Calculations on NiSi<sub>2</sub>(110) (Fm-3m)/KMgF<sub>3</sub>(100) (Pm-3m) with r2SCAN+rVV10 (remark: this method failed a lab check: work of separation) yield a work of separation of 0.351 J/m².
Calculations on Cu<sub>2</sub>O(111) (Pn-3m)/AlInN<sub>2</sub>(100) (Pmc2<sub>1</sub>) [wurtzite (11-20)] with r2SCAN+rVV10 yield a work of separation of 1.91 J/m², a shortest distance across of 1.77 Å and an interface dipole of 0.0110 eV.
With r2SCAN+rVV10, we obtain for Cu<sub>3</sub>Ge(100) (Pmmn)/HfN(100) (Fm-3m) a work of separation of 2.25 J/m², a shortest distance across of 2.81 Å and a contact potential of 2.72 eV.
With r2SCAN+rVV10, we obtain for InI(010) (Cmcm)/BaZrO<sub>3</sub>(100) (Pm-3m) a work of separation of 0.547 J/m², a shortest distance across of 2.55 Å and an interface dipole of 0.647 eV.